Q: What does B3LYP-D4/C-PCM give for the first TS of the aqueous Zn(OH)(H2O)2-SeH + H3PO4 reaction (Zn-Se bond breaking, cluster model of ZnSe) (3 further explicit waters, etchant at 1 mol/L, a path on which the metal first binds the new group; at this point: Zn-O forms)?
A: The r(Zn–Se_leaving) is 2.390 Å, the magnitude of the unstable-mode frequency is 77 cm⁻¹, the length of the forming Zn–O bond is 2.586 Å and the attack angle relative to the bond to the leaving group is 88 deg.